First-principles data

At the r2SCAN meta-GGA level, a (10-10)-oriented hexagonal intermetallic MnNi5 surface in P-62m (11.1 Å thin film) shows a work function φ of 4.21 eV.
According to r2SCAN meta-GGA, orthorhombic Ga4Ni8Sc2TaZr in Imm2 has a mean bond length at the Ta site for 8-fold coordination of 2.607 Å.
At the r2SCAN meta-GGA level, tetragonal BNaO4Ti in I-4 shows a lattice parameter a of 4.922 Å, a cell parameter along the c axis of 7.281 Å, a theoretical density of 2.743 g/cm^3, a mean NN distance of 1.649 Å and a minimum nearest-neighbour distance of 1.473 Å.
At the r2SCAN meta-GGA level, substitutional Cd on the Cu site in 2H-CuO2Y in P6_3/mmc (substituted fraction x = 1/8) shows a lattice parameter a of 3.520 Å, a cell parameter along the c axis of 11.60 Å, a ⟨d⟩ from the doped site to its 2 NNs of 2.145 Å and a change in average atomic volume of 1.379 %.
According to DFT (PBEsol), a (11-20)-oriented rhombohedral C3OTi4 surface in R-3m (6.1 Å thin film) has a work function φ of 3.69 eV.
According to BEEF-vdW, the (001) facet of monoclinic copper zirconium sulfide (Cu2ZrS3) in C2/m (19.2 Å thin film) has an electron affinity (EA) of 4.36 eV.
According to HSE12s, substitutional Zr on the Hf site in rhombohedral hafnium oxide (Hf6O) in R-3 (substituted fraction x = 1/24) has a mean density of states in a window of roughly ±0.4 eV centred on E_F of 0.379 states/eV per atom.
At the HISS level, a neutral S antisite on the Br site in a sheet of Br2S2Zr (supercell of 30 atoms) (remark: doubtful) shows an electron affinity (EA) of 5.67 eV.
At the DFT (PBEsol) level, tetragonal barium gold bismuth antimonide (BaAu2BiSb) in P4/nmm shows a mean density of states in a window of roughly ±0.2 eV centred on E_F of 0.390 states/eV per atom.
At the r2SCAN meta-GGA level, a neutral Ag vacancy defect in trigonal intermetallic AgZnIn in P3m1 (supercell of 27 atoms) shows an average outward movement of the atoms coordinating the defect site of -0.100 Å and a maximum host-atom displacement of 0.362 Å.
According to r2SCAN meta-GGA, a neutral Ni vacancy in KNa2NiO2 in I4/mmm (30-atom cell) has a mean density of states in a window of roughly ±0.4 eV centred on E_F of 0.198 states/eV per atom, a spin polarisation near the Fermi level of -99.13 %, a M_tot per cell of 5 Bohr magnetons and a maximum site-projected spin moment of 0.953 Bohr magnetons.
According to r2SCAN meta-GGA, a (110)-oriented cubic intermetallic RuCoCuAl surface in F-43m (4.1 Å thin film) (remark: doubtful: it includes the strain energy of another functional's geometry) has a surface energy γ of 1.80 J m-2.
At the r2SCAN meta-GGA level, trigonal titanium bismuth nitride (Ti6Bi2N) in P-3m1 shows a formation energy of -0.60 eV atom⁻¹.
According to vdW-DF-cx, the (100) facet of tetragonal lanthanum rhodium nickel silicide (LaRhNiSi2) in P4/nmm (6.1 Å thin film) has a work function φ of 3.98 eV.
At the PET-OMat-S (machine-learned potential) level, Co3Ni2Ag in P-6m2 (remark: without LO-TO splitting) shows a highest optical phonon frequency at Γ of 280 cm⁻¹.
According to mBEEF, Li substituting for Au in YAuSi in P31m (1 in 9) has a mean density of states in a window of roughly ±0.4 eV centred on E_F of 0.180 states/eV per atom.
According to revM06, a neutral Se vacancy defect in tetragonal Cd4MnSe4Te in I-4 (supercell of 30 atoms) has a calculated maximum gap around the Fermi energy of 3.650 eV, a calculated energy gap between occupied and unoccupied states of 3.650 eV, a M_tot per cell of 15 Bohr magnetons and a maximum site-projected spin moment of 4.579 Bohr magnetons.
According to BEEF-vdW, neutral O at an interstitial site in tetragonal intermetallic NiCu3 in P4/mmm (32-site supercell, μ_Ni at the Ni-rich limit) (remark: doubtful: it includes the strain energy of another functional's geometry) has an E_f of 1.20 eV.
At the BEEF-vdW level, rhombohedral AgInSeTe in R3m shows a mean density of states in a window of roughly ±0.4 eV centred on E_F of 0.281 states/eV per atom.
According to HSE06 hybrid DFT, Be substituting for Pt in PtTe in R-3m (1 in 14) has a mean density of states in a window of roughly ±0.4 eV centred on E_F of 0.378 states/eV per atom.
At the DFT (PBEsol) level, a neutral La-on-Ag antisite (6-fold site) in LaAg3Sb2 in P-3m1 (36-atom cell, from the pure elements) shows an E_f of -0.76 eV.
According to r2SCAN meta-GGA, substitutional Sn on the In site in tetragonal ordered In0.25Al0.75P in P-4m2 (substituted fraction x = 1/4) has a lattice parameter a of 3.943 Å, a cell parameter along the c axis of 11.17 Å, a ⟨d⟩ from the doped site to its 4 NNs of 2.566 Å and a change in average atomic volume of 0.175 %.
According to HSE06 hybrid DFT, tetragonal zirconium tungsten oxide (ZrWO4) in I4_1/amd (remark: doubtful: it includes the strain energy of another functional's geometry) has a formation energy of -2.38 eV atom⁻¹.
At the r2SCAN meta-GGA level, a (100)-oriented orthorhombic intermetallic Sc3NiZn2 surface in Cmmm (11.6 Å thin film) shows a mean density of states in a window of roughly ±0.2 eV centred on E_F of 0.740 states/eV per atom.
At the HSE06 hybrid DFT level, the (11-20) facet of trigonal hafnium cobalt nickel silicide (Hf3Co2NiSi3) in P3m1 (7.9 Å thin film) shows a calculated bandgap of 0.00 eV.
At the r2SCAN meta-GGA level, triclinic P2PdSi3 in P1 shows a calculated energy gap between occupied and unoccupied states of 0.122 eV.
At the DFT (PBEsol) level, Sc3CuAl2 in P4/mmm shows a mean density of states in a window of roughly ±0.4 eV centred on E_F of 0.696 states/eV per atom, a Voigt–Reuss–Hill shear modulus of 46.14 GPa, a Hill-averaged Young's modulus of 117.4 GPa, a C11 of 128.2 GPa, a C12 of 53.69 GPa and a C13 of 76.22 GPa.
At the r2SCAN+rVV10 level, Cd3Zn3Te2S2Se2 in Cm shows a formation energy of -0.69 eV atom⁻¹.
According to HSE06 hybrid DFT, tetragonal intermetallic NiAg2Zn5 in I4/mmm (remark: doubtful: it includes the strain energy of another functional's geometry) has a formation energy of -0.10 eV atom⁻¹.
At the HSE06 hybrid DFT level, a slab cut parallel to the (110) plane of hafnium oxide (HfO2) (roughly 11 Å in thickness, outermost O sites occupied by S) shows a calculated bandgap of 0.55 eV.
At the optB88-vdW level, a (110)-oriented cubic intermetallic PtCuAl surface in F-43m (4.1 Å thin film) (remark: doubtful: it includes the strain energy of another functional's geometry) shows a surface energy γ of 1.35 J m-2.
At the AM05 level, a (10-10)-oriented hexagonal ordered Mg0.5Zn0.5S0.5Se0.5 surface in P6_3mc (3.5 Å thin film) shows a calculated direct gap E_g,dir of 3.129 eV.